Task: estimate the PBEsol result for Ga4Ca2Na in Immm.
Answer: mean atomic volume 23.0 A^3/atom

Q: What does r²SCAN give for Au3Ag4Ni2In3 in P3m1?
A: The ρ_calc is 11.66 g cm⁻³, the average distance from each atom to its closest neighbor is 2.773 Å, the a-axis lattice constant is 3.034 Å, the lattice parameter c is 26.50 Å and the average distance from the Ni site to its 12 nearest neighbors is 2.824 Å.